At the DFT-PBEsol level, the (311) facet of 3C-Ag (12.2 Å film) shows a γ_surf of 1.19 J/m^2. In the lab, Ag (Fm-3m) shows a mean surface energy of 1.1 J/m² (at the melting point).